DFT results

Compound  Symmetry  System  Functional  Result
RbCuFeF6  No. 1  -  r²SCAN  enthalpy of formation -2.49 eV per atom
Cs2SnO2S  No. 63  -  PBE  ρ 4.78 g cm⁻³; energy above the convex hull of competing phases 4 meV per atom; cohesive energy 3.73 eV per atom
BaPtIn2  Cmcm  -  r²SCAN  bulk modulus B0 51 GPa
SbAsSe3  No. 160  -  r2SCAN+rVV10  ρ 5.75 g cm⁻³; cohesive energy 2.96 eV per atom
Mg5Ni2Co3O9  No. 25  -  r²SCAN  maximum local magnetic moment 2.25 μ_B; saturation magnetisation μ_0M_s 0.00 T; absolute spin polarisation at the Fermi level 0.0 %
PdPt2Cl6  No. 2  -  r2SCAN+rVV10  enthalpy of formation -0.63 eV per atom
AcSiO2N  Cmc21  -  r²SCAN  enthalpy of formation -2.77 eV per atom
ZrMoPd6  No. 123  -  r²SCAN  maximum local magnetic moment 0.97 μ_B; saturation magnetisation μ_0M_s 0.00 T; absolute spin polarisation at the Fermi level 0.0 %; energy change from FM to the most stable non-FM ordering -15 meV per magnetic atom
Pr3MgAu5  No. 193  -  r²SCAN  enthalpy of formation -0.78 eV per atom
AgPaSe3  No. 148  -  r2SCAN+D4  V/N 27.0 A^3/atom
LiVO2  No. 63  -  r2SCAN+U  enthalpy of formation -2.44 eV per atom
Y2RuSi2  No. 12  -  r²SCAN  magnetization M 0.05 μB per atom
YZrN  No. 166  spin-unpolarized  rev-vdW-DF2  enthalpy of formation -1.20 eV per atom
MgBeSi  No. 129  -  r²SCAN  ρ 2.28 g cm⁻³; energy above the convex hull of competing phases 109 meV per atom; cohesive energy 3.39 eV per atom; electronic density of states at the Fermi level N(EF) 0.18 per eV per atom
Y2Re2O7  Fd-3m  -  r²SCAN  V/N 12.2 A^3/atom
RuP3  No. 2  -  r²SCAN  ρ 5.25 g cm⁻³; energy above the convex hull of competing phases 63 meV per atom; cohesive energy 4.66 eV per atom